r²SCAN run on ZrTiCS in P-3m1, trigonal finished: ρλ product along the least favorable axis = 57.3 ×10⁻¹⁶ Ω m²
r²SCAN+rVV10 run on In3Se2S2 in C2/m, monoclinic finished: absorption cross section per unit volume of a small sphere in water from 400 to 700 nm = 4.4 μm²/μm³, absorption cross section per unit volume of a small sphere in water from 700 to 1350 nm = 12 μm²/μm³